r2SCAN run on (221) ZrGa₂Al surface in P4/mmm finished: surface energy = 1.06 J/m²
HSE06 run on As₂S₉ in R32 finished: calculated minimum vertical gap between the valence and conduction bands = 3.14 eV